Calculated properties

| Formula | Space group | Case | Theory | Result |
|---|---|---|---|---|
| ordered Ga$_{0.125}$Al$_{0.875}$As$_{0.5}$Sb$_{0.5}$ | R3m | Sn substitutional on Sb (site 2 of 4), on 1 of 12 sublattice sites | r2SCAN | lattice parameter a 4.177 Å; lattice parameter c 82.64 Å; average nearest-neighbor distance at the 4-coordinate dopant site 2.610 Å; volumetric strain based on volume per atom -0.017 % |
| TiHf$_6$C$_4$N$_3$ | R3m | H substitutional on N (site 3 of 3), on 1 of 12 sublattice sites | r2SCAN | lattice parameter a 3.228 Å; lattice parameter c 55.01 Å; average nearest-neighbor distance at the 6-coordinate dopant site 2.350 Å; volumetric strain based on volume per atom 0.005 % |
| SnTl$_2$Te$_5$ | Fmmm | - | r2SCAN | lattice parameter a 12.01 Å; unit-cell edge length b 12.11 Å; lattice parameter c 15.29 Å |
| Ag5Al7 | Pm | - | r2SCAN | lattice parameter a 6.252 Å; unit-cell edge length b 3.874 Å; lattice parameter c 8.742 Å |
| Au$_2$Pd$_3$Ca | P6/mmm | Pt substitutional on Pd, doped with 11.1% platinum | r2SCAN | lattice parameter a 5.395 Å; lattice parameter c 4.515 Å; average nearest-neighbor distance at the 8-coordinate dopant site 2.717 Å; volumetric strain based on volume per atom 0.126 % |
| CrB-type scandium monosilicide | - | Bi substitutional on Sc, doped with 12.5% bismuth | r2SCAN | lattice parameter a 4.068 Å; unit-cell edge length b 10.03 Å; lattice parameter c 3.693 Å; average nearest-neighbor distance at the 7-coordinate dopant site 3.023 Å; volumetric strain based on volume per atom 4.164 % |
| Sc2Al3Ge2 | - | (100) film, about 10 Å thick (on the ordered crystal's own axes) | PBEsol | lattice parameter a 3.924 Å; unit-cell edge length b 6.444 Å; average nearest-neighbour interatomic distance 2.672 Å; thickness d from the bottommost to the topmost atom 8.290 Å |
| Ni$_5$PtFeMn | Pmmm | Mo substitutional on Mn, on 1 of 4 sublattice sites | r2SCAN | lattice parameter a 3.588 Å; unit-cell edge length b 5.132 Å; lattice parameter c 5.134 Å; average nearest-neighbor distance at the 12-coordinate dopant site 2.563 Å; volumetric strain based on volume per atom 0.672 % |
| InBi$_3$Sb$_2$Te$_9$ | - | Sn substitutional on Sb (site 2 of 2) in a sheet, on 1 of 4 sublattice sites | PBEsol | lattice parameter a 4.295 Å; unit-cell edge length b 11.28 Å; thickness d from the bottommost to the topmost atom 7.483 Å; average nearest-neighbor distance at the 6-coordinate dopant site 3.060 Å; per-atom area change ΔA/A$_0$ -0.418 % |
| Ni$_2$Zr$_3$Si$_4$ | C2/m | - | r2SCAN | lattice parameter a 9.688 Å; unit-cell edge length b 3.919 Å; lattice parameter c 7.670 Å; ρ$_{calc}$ 6.056 g/cm^3; average nearest-neighbour interatomic distance 2.407 Å; β (conventional cell) 108.6 deg |
| In2PSb | Cm | - | HSE06 | lattice parameter a 14.55 Å; unit-cell edge length b 4.396 Å; lattice parameter c 7.627 Å; ρ$_{calc}$ 5.288 g/cm^3; average nearest-neighbour interatomic distance 2.627 Å; β (conventional cell) 100.1 deg |
| PdCoGe$_4$ | R$\bar{3}$m | - | r2SCAN | lattice parameter a 3.968 Å; lattice parameter c 21.52 Å |
| Al$_6$Cu$_2$Ni$_3$Co | Amm2 | - | PBEsol | lattice parameter a 2.867 Å; unit-cell edge length b 5.811 Å; lattice parameter c 17.27 Å |
| AlAu$_{14}$Mg | P4/mmm | In substitutional on Au (site 4 of 5), on 1 of 28 sublattice sites | r2SCAN | lattice parameter a 5.889 Å; lattice parameter c 8.032 Å; average nearest-neighbor distance at the 12-coordinate dopant site 2.916 Å; volumetric strain based on volume per atom 0.905 % |
| CuAu-ordered GaAs$_{0.5}$Sb$_{0.5}$ | - | - | PBEsol | lattice parameter a 4.164 Å; lattice parameter c 5.898 Å; ρ$_{calc}$ 5.459 g/cm^3; average nearest-neighbour interatomic distance 2.523 Å; Ga–neighbour distance averaged over the 4 closest atoms 2.552 Å |
| Zr$_5$Si$_3$ | Fmmm | Ge substitutional on Si (9-fold site), on 1 of 12 sublattice sites | r2SCAN | lattice parameter a 9.915 Å; unit-cell edge length b 9.908 Å; lattice parameter c 12.49 Å; average nearest-neighbor distance at the 9-coordinate dopant site 2.763 Å; volumetric strain based on volume per atom 0.336 % |
| VWGeSi3 | P4mm | - | r2SCAN | lattice parameter a 3.198 Å; lattice parameter c 7.877 Å; ρ$_{calc}$ 8.075 g/cm^3; average nearest-neighbour interatomic distance 2.541 Å; minimum interatomic distance 2.465 Å |
| Hf$_2$Ge | I4/mcm | Ru substitutional on Hf, on 1 of 16 sublattice sites | r2SCAN | lattice parameter a 6.515 Å; lattice parameter c 5.320 Å; average nearest-neighbor distance at the 15-coordinate dopant site 3.161 Å; volumetric strain based on volume per atom -1.946 % |
| In$_6$Mg$_5$Sr | - | (010) film, approximately 7 Å in thickness, {110}-oriented with respect to the parent tetragonal axes | PBEsol | lattice parameter a 4.709 Å; unit-cell edge length b 8.628 Å; average nearest-neighbour interatomic distance 3.132 Å; thickness d from the bottommost to the topmost atom 5.017 Å |
| SnGa$_4$Sb$_2$Se | I$\bar{4}$2m | Te substitutional on Sb, on 1 of 8 sublattice sites | r2SCAN | lattice parameter a 6.090 Å; lattice parameter c 12.19 Å; average nearest-neighbor distance at the 4-coordinate dopant site 2.758 Å; volumetric strain based on volume per atom 1.296 % |
| Al$_3$ZnAu$_4$Sr$_2$ | P$\bar{4}$m2 | - | r2SCAN | lattice parameter a 4.554 Å; lattice parameter c 10.27 Å |
| ZrSnCl$_6$ | R$\bar{3}$ | Ag substitutional on Sn, on 1 of 4 sublattice sites | r2SCAN | lattice parameter a 6.475 Å; lattice parameter c 17.90 Å; average nearest-neighbor distance at the 6-coordinate dopant site 2.749 Å; volumetric strain based on volume per atom -3.419 % |
| ordered InP$_{0.75}$As$_{0.25}$ | Pm | Zn substitutional on In (site 1 of 8), on 1 of 16 sublattice sites | r2SCAN | lattice parameter a 7.267 Å; unit-cell edge length b 4.153 Å; lattice parameter c 13.78 Å; average nearest-neighbor distance at the 4-coordinate dopant site 2.445 Å; volumetric strain based on volume per atom -1.606 % |
| SrAg6Sn2 | P4/mmm | - | r2SCAN | lattice parameter a 4.697 Å; lattice parameter c 9.021 Å |
| Ru$_2$Sc$_3$Mg | P4/mmm | Ag substitutional on Mg, doped with 11.1% silver | r2SCAN | lattice parameter a 3.234 Å; lattice parameter c 10.74 Å; average nearest-neighbor distance at the 12-coordinate dopant site 3.200 Å; volumetric strain based on volume per atom -0.974 % |
| NbWTe4 | P-3m1 | - | r2SCAN+rVV10 | lattice parameter a 3.610 Å; lattice parameter c 28.19 Å |
| AuCu2Zn | Pmmm | - | r2SCAN | lattice parameter a 2.763 Å; unit-cell edge length b 3.580 Å; lattice parameter c 5.484 Å |
| β′-molybdic oxide | P2$_1$/c | Re substitutional on Mo (site 2 of 2), on 1 of 8 sublattice sites | r2SCAN | lattice parameter a 7.273 Å; average nearest-neighbor distance at the 4-coordinate dopant site 1.799 Å; volumetric strain based on volume per atom -0.116 % |
| GaCsP | Immm | - | r2SCAN | lattice parameter a 3.840 Å; unit-cell edge length b 9.672 Å; lattice parameter c 10.70 Å; ρ$_{calc}$ 3.903 g/cm^3; average nearest-neighbour interatomic distance 2.755 Å; minimum interatomic distance 2.301 Å |
| RuB2 | Pmmn | Cu substituting for Ru, 1 in 8 | r2SCAN | lattice parameter a 2.863 Å; unit-cell edge length b 4.634 Å; lattice parameter c 4.033 Å; average nearest-neighbor distance at the 8-coordinate dopant site 2.181 Å; volumetric strain based on volume per atom -0.661 % |
| Ag2HgSnS2Te2 | C2 | Tl substituting for Hg, 1 in 4 | r2SCAN | lattice parameter a 13.66 Å; unit-cell edge length b 6.172 Å; lattice parameter c 6.162 Å; average nearest-neighbor distance at the 4-coordinate dopant site 2.896 Å; volumetric strain based on volume per atom 1.602 % |
| rutile SnO2 | P42/mnm | Zr substituting for Sn, 1 in 16 | HSE06 | lattice parameter a 4.762 Å; lattice parameter c 3.193 Å; average nearest-neighbor distance at the 6-coordinate dopant site 2.089 Å; volumetric strain based on volume per atom 0.435 % |